{"formula": "wurtzite GaN", "sg": "P63mc", "case": "Sc on Ga's site next to interstitial N, net spin 1 μB at charge 0 and 0 μB at charge -1", "xc": "DFT-r2SCAN", "remark": "such values missed their lab check", "relaxation energy (charge 0, from the geometry of charge -1) [eV]": 0.90, "Huang Rhys factor (charge 0, from the geometry of charge -1)": 32, "effective phonon energy (charge 0, along the 0/-1 configuration coordinate) [meV]": 25, "relaxation energy (charge -1, from the geometry of charge 0) [eV]": 0.84, "Huang Rhys factor (charge -1, from the geometry of charge 0)": 18, "effective phonon energy (charge -1, along the 0/-1 configuration coordinate) [meV]": 43}